Computed values

We ran DFT-r2SCAN on an O atom (neighbours Ga at 1.84 Å (which has 4 O), Zn at 1.92 Å (3 O), Zn at 1.94 Å (5 O); 2.42 Å from the defect) at interstitial H (charge 0; as H on metal; nearest metals Zn at 1.7 Å, Zn at 2.0 Å, Ga at 2.7 Å, Zn at 2.9 Å and In at 3.2 Å) in amorphous form of InGaZnO4 (remark: a learned potential made the glass; this form is never the stable one in HSE06) and found that its s-like net spin within the atom's PAW radius is 0.004 electrons and its p component of the local spin magnetization in the PAW sphere is 0.131 electrons.
When an O atom (neighbours In at 2.05 Å (which has 5 O), In at 2.11 Å (4 O), In at 2.13 Å (5 O); 3.69 Å from the defect) at an O vacancy holding one H (charge 0; as H on metal; the missing O was bonded to 3 In; nearest metals In at 1.9 Å, In at 2.1 Å, In at 2.5 Å, Zn at 2.6 Å and In at 3.6 Å) in a-InGaZnO (In:Ga:Zn = 3:1:1) is calculated with DFT-r2SCAN (remark: a learned potential made the glass; this form is never the stable one in HSE06), the s-like net spin within the atom's PAW radius is 0.003 electrons and the p component of the local spin magnetization in the PAW sphere is 0.046 electrons.
We ran DFT-r2SCAN on a Ga atom (neighbours O at 1.87, 1.93, 1.97 and 2.01 Å; nearest metal Ga at 2.96 Å; 1.94 Å from the defect) with the most spin in its sphere at an O vacancy (charge +1; the missing O was bonded to 3 Ga; nearest metals Ga at 1.9 Å, Ga at 2.1 Å, Ga at 2.2 Å, Zn at 2.9 Å and Ga at 3.0 Å) in amorphous Ga-Zn-O with Ga:Zn = 5:1 (remark: a learned potential made the glass; it may ionize in a larger cell; this form is never the stable one in HSE06) and found that its s-like net spin within the atom's PAW radius is 0.093 electrons, its p component of the local spin magnetization in the PAW sphere is 0.056 electrons and its spin-up minus spin-down d occupation in the atom's PAW sphere is 0.007 electrons.
We ran DFT-r2SCAN on an O atom (neighbours Zn at 1.93 Å (which has 5 O), Zn at 1.99 Å (4 O), Zn at 2.02 Å (4 O), In at 2.22 Å (4 O); 2.91 Å from the defect) at an O vacancy holding one H (charge 0; as H on metal; the missing O was bonded to 1 In, 2 Ga and 1 Zn; nearest metals Ga at 1.7 Å, In at 1.8 Å, Ga at 2.1 Å, Zn at 2.6 Å and Zn at 3.6 Å) in a-InGaZnO (In:Ga:Zn = 1:2:1) (remark: a learned potential made the glass; this form is never the stable one in HSE06) and found that its s-like net spin within the atom's PAW radius is 0.004 electrons and its p component of the local spin magnetization in the PAW sphere is 0.048 electrons.
When an In atom (neighbours O at 2.08, 2.12, 2.12 and 2.18 Å; nearest metal Zn at 2.81 Å; 1.96 Å from the defect) with the most spin in its sphere at an O vacancy (charge +1; the missing O was bonded to 3 In and 1 Zn; nearest metals In at 2.0 Å, Zn at 2.0 Å, In at 2.4 Å, In at 2.8 Å and Zn at 3.7 Å) in a-InGaZnO (In:Ga:Zn = 1:1:2) is calculated with LAK on r2SCAN geometries (remark: a learned potential made the glass; this form is never the stable one in HSE06), the s-like net spin within the atom's PAW radius is 0.078 electrons, the p component of the local spin magnetization in the PAW sphere is 0.059 electrons and the spin-up minus spin-down d occupation in the atom's PAW sphere is 0.007 electrons.
We ran DFT-r2SCAN on a Ga atom (neighbours O at 1.90, 1.90, 1.94, 1.95 and 1.95 Å; nearest metal Ga at 2.89 Å; 4.53 Å from the defect) at an O vacancy (charge +1; the missing O was bonded to 1 In, 2 Ga and 1 Zn; nearest metals Ga at 1.7 Å, Zn at 2.0 Å, Ga at 2.3 Å, In at 2.4 Å and Ga at 3.5 Å) in a-InGaZnO (In:Ga:Zn = 1:4:1) (remark: a learned potential made the glass; this form is never the stable one in HSE06) and found that its s-like net spin within the atom's PAW radius is 0.003 electrons, its p component of the local spin magnetization in the PAW sphere is 0.003 electrons and its spin-up minus spin-down d occupation in the atom's PAW sphere is 0.001 electrons.
We ran LAK on r2SCAN geometries on a Zn atom (neighbours O at 1.92, 1.97 and 1.98 Å; nearest metal Ga at 2.86 Å; 1.73 Å from the defect) at an O vacancy (charge +1; the missing O was bonded to 2 Ga and 2 Zn; nearest metals Zn at 1.7 Å, Ga at 1.8 Å, Ga at 2.2 Å, Zn at 2.9 Å and Ga at 3.6 Å) in amorphous Ga-Zn oxide (Ga:Zn = 1:2) (remark: a learned potential made the glass; this form is never the stable one in HSE06) and found that its s-like net spin within the atom's PAW radius is 0.025 electrons, its p component of the local spin magnetization in the PAW sphere is 0.034 electrons and its spin-up minus spin-down d occupation in the atom's PAW sphere is 0.017 electrons.
When an O atom (neighbours Ga at 1.84 Å (which has 3 O), Ga at 1.94 Å (5 O), Ga at 2.04 Å (5 O); 3.88 Å from the defect) at an O vacancy holding one H (charge 0; as H on metal; the missing O was bonded to 3 In and 1 Ga; nearest metals Ga at 1.8 Å, In at 2.2 Å, In at 2.4 Å, In at 2.8 Å and Ga at 3.0 Å) in amorphous In-Ga-O with In:Ga = 1:2 is calculated with LAK on r2SCAN geometries (remark: a learned potential made the glass; this form is never the stable one in HSE06), the s-like net spin within the atom's PAW radius is 0.008 electrons and the p component of the local spin magnetization in the PAW sphere is 0.084 electrons.
When a Ga atom (neighbours O at 1.85, 1.86 and 1.90 Å; nearest metal Zn at 3.08 Å; 2.06 Å from the defect) with the most spin in its sphere at an O vacancy (charge +1; the missing O was bonded to 1 In, 1 Ga and 1 Zn; nearest metals Ga at 2.1 Å, In at 2.1 Å, Zn at 2.5 Å, Zn at 3.2 Å and Ga at 3.4 Å) in amorphous In-Ga-Zn oxide (In:Ga:Zn = 1:3:6) is calculated with HSE06 on r2SCAN geometries (remark: a learned potential made the glass; this form is never the stable one in HSE06), the s-like net spin within the atom's PAW radius is 0.132 electrons, the p component of the local spin magnetization in the PAW sphere is 0.108 electrons and the spin-up minus spin-down d occupation in the atom's PAW sphere is 0.004 electrons.
We ran HSE06 on r2SCAN geometries on an H atom (neighbours Zn at 1.70 Å (which has 4 O), In at 2.02 Å (5 O); nearest O at 2.28 and 2.49 Å) with the most spin in its sphere at interstitial H (charge 0; as H on metal; nearest metals Zn at 1.7 Å, In at 2.0 Å, Zn at 2.8 Å, Zn at 2.9 Å and Zn at 3.0 Å) in a-InGaZnO (In:Ga:Zn = 2:1:3) (remark: a learned potential made the glass; the structure isn't a minimum in HSE06; this form is never the stable one in HSE06) and found that its s-like net spin within the atom's PAW radius is 0.210 electrons.
We ran HSE06 on r2SCAN geometries on a Zn atom (neighbours O at 1.98, 2.02, 2.03 and 2.18 Å; nearest metal Zn at 2.92 Å; 2.1 Å from the defect) at an O vacancy (charge +1; the missing O was bonded to 4 Zn; nearest metals Zn at 1.9 Å, Zn at 2.1 Å, Zn at 2.3 Å, Zn at 2.4 Å and Zn at 3.4 Å) in amorphous In-Zn-O with In:Zn = 1:3 (remark: a learned potential made the glass; the structure isn't a minimum in HSE06; it may ionize in a larger cell; this form is never the stable one in HSE06) and found that its s-like net spin within the atom's PAW radius is 0.014 electrons, its p component of the local spin magnetization in the PAW sphere is 0.013 electrons and its spin-up minus spin-down d occupation in the atom's PAW sphere is 0.007 electrons.
We ran HSE06 on r2SCAN geometries on an In atom (neighbours O at 2.02, 2.06, 2.14, 2.15 and 2.25 Å; nearest metal In at 3.26 Å; 4.81 Å from the defect) at an O vacancy holding one H (charge 0; as H on metal; the missing O was bonded to 1 In, 1 Ga and 2 Zn; nearest metals In at 1.7 Å, In at 2.2 Å, In at 2.3 Å, Zn at 2.9 Å and Ga at 3.4 Å) in a-InGaZnO (In:Ga:Zn = 4:2:3) (remark: a learned potential made the glass; this form is never the stable one in HSE06) and found that its s-like net spin within the atom's PAW radius is 0.003 electrons, its p component of the local spin magnetization in the PAW sphere is 0.002 electrons and its spin-up minus spin-down d occupation in the atom's PAW sphere is 0.001 electrons.
We ran HSE06 on r2SCAN geometries on an In atom (neighbours O at 2.12, 2.14, 2.18, 2.23, 2.31 and 2.32 Å; nearest metal Zn at 3.00 Å; 4.84 Å from the defect) at an O vacancy (charge +1; the missing O was bonded to 2 In and 2 Zn; nearest metals In at 2.0 Å, Zn at 2.3 Å, Zn at 2.5 Å, In at 2.7 Å and Zn at 3.2 Å) in amorphous In-Zn-O with In:Zn = 1:2 (remark: a learned potential made the glass; it may ionize in a larger cell; this form is never the stable one in HSE06) and found that its s-like net spin within the atom's PAW radius is 0.003 electrons, its p component of the local spin magnetization in the PAW sphere is 0.000 electrons and its spin-up minus spin-down d occupation in the atom's PAW sphere is 0.001 electrons.
When a Zn atom (neighbours O at 1.98, 2.00, 2.05 and 2.16 Å; H at 1.76 Å; nearest metal Ga at 3.05 Å; 1.76 Å from the defect) at interstitial H (charge 0; as H on metal; nearest metals Zn at 1.8 Å, Ga at 2.6 Å, Ga at 2.7 Å, Ga at 2.8 Å and Ga at 2.9 Å) in amorphous Ga-Zn-O with Ga:Zn = 1:1 is calculated with DFT-r2SCAN (remark: a learned potential made the glass; this form is never the stable one in HSE06), the s-like net spin within the atom's PAW radius is -0.001 electrons, the p component of the local spin magnetization in the PAW sphere is 0.014 electrons and the spin-up minus spin-down d occupation in the atom's PAW sphere is 0.067 electrons.
We ran HSE06 on r2SCAN geometries on an In atom (neighbours O at 2.10, 2.11, 2.13, 2.15, 2.26 and 2.29 Å; nearest metal Zn at 2.81 Å; 4.74 Å from the defect) at an O vacancy (charge +1; the missing O was bonded to 1 In, 1 Ga and 2 Zn; nearest metals Zn at 1.9 Å, Zn at 1.9 Å, Ga at 2.0 Å, In at 2.4 Å and In at 3.3 Å) in a-InGaZnO (In:Ga:Zn = 2:3:1) (remark: a learned potential made the glass; the structure isn't a minimum in HSE06; this form is never the stable one in HSE06) and found that its s-like net spin within the atom's PAW radius is 0.002 electrons, its p component of the local spin magnetization in the PAW sphere is 0.001 electrons and its spin-up minus spin-down d occupation in the atom's PAW sphere is 0.001 electrons.
We ran HSE06 on r2SCAN geometries on an In atom (neighbours O at 2.07, 2.09, 2.10, 2.19, 2.27 and 2.52 Å; nearest metal Zn at 3.03 Å; 4.99 Å from the defect) at an O vacancy (charge +1; the missing O was bonded to 1 In, 1 Ga and 2 Zn; nearest metals Ga at 1.7 Å, Zn at 2.3 Å, In at 2.4 Å, Zn at 2.5 Å and Zn at 3.3 Å) in a-InGaZnO (In:Ga:Zn = 4:1:1) (remark: a learned potential made the glass; it may ionize in a larger cell; this form is never the stable one in HSE06) and found that its s-like net spin within the atom's PAW radius is 0.005 electrons, its p component of the local spin magnetization in the PAW sphere is 0.003 electrons and its spin-up minus spin-down d occupation in the atom's PAW sphere is 0.001 electrons.
When an In atom (neighbours O at 2.11, 2.19, 2.20, 2.22 and 2.40 Å; nearest metal In at 3.06 Å; 2.1 Å from the defect) with the most spin in its sphere at an O vacancy (charge +1; the missing O was bonded to 3 In and 1 Ga; nearest metals In at 2.1 Å, In at 2.1 Å, Ga at 2.4 Å, In at 2.6 Å and In at 3.6 Å) in amorphous In-Ga-O with In:Ga = 3:1 is calculated with DFT-r2SCAN (remark: a learned potential made the glass; it may ionize in a larger cell; this form is never the stable one in HSE06), the s-like net spin within the atom's PAW radius is 0.075 electrons, the p component of the local spin magnetization in the PAW sphere is 0.050 electrons and the spin-up minus spin-down d occupation in the atom's PAW sphere is 0.008 electrons.
When a Zn atom (neighbours O at 1.91, 1.98 and 2.00 Å; nearest metal Zn at 2.84 Å; 2.47 Å from the defect) at an O vacancy (charge +1; the missing O was bonded to 4 Zn; nearest metals Zn at 1.8 Å, Zn at 2.1 Å, Zn at 2.3 Å, Zn at 2.5 Å and Zn at 3.4 Å) in amorphous Ga-Zn-O with Ga:Zn = 1:5 is calculated with HSE06 on r2SCAN geometries (remark: a learned potential made the glass; this form is never the stable one in HSE06), the s-like net spin within the atom's PAW radius is 0.019 electrons, the p component of the local spin magnetization in the PAW sphere is 0.023 electrons and the spin-up minus spin-down d occupation in the atom's PAW sphere is 0.013 electrons.
We ran DFT-r2SCAN on an H atom (neighbours Ga at 1.52 Å (which has 4 O); nearest O at 2.35 and 2.52 Å) at an O vacancy holding one H (charge 0; as H on metal; the missing O was bonded to 3 Ga; nearest metals Ga at 1.8 Å, Ga at 1.8 Å, Ga at 2.5 Å, Ga at 3.1 Å and Ga at 3.4 Å) in amorphous form of Ga2O3 (remark: a learned potential made the glass; this form is never the stable one in HSE06) and found that its s-like net spin within the atom's PAW radius is 0.008 electrons.